| formula | space group | case | theory | remark | total magnetization of the cell [μB] | max. atomic spin moment ms [μB] |
|---|---|---|---|---|---|---|
| Cd2HgSeTe2 | P3m1 | neutral Hg vacancy (site 1 of 2), 36-atom cell | PBEsol | doubtful | 0.241 | 0.039 |